formula, case, theory, remark, E(s) − E(0) at s = 2.19 Å [meV per 5-atom cell], E(s) − E(0) at s = 2.45 Å [meV per 5-atom cell]
In2SSe2 quintuple layer of α-In2Se3 type (Se-In-S-In-Se from the top), "uniform polarization reversal at fixed lattice, starting with the fourfold metal below and sixfold above, s is the path length over all atoms", r²SCAN+rVV10, not checked against measurements, 55.7, 57.1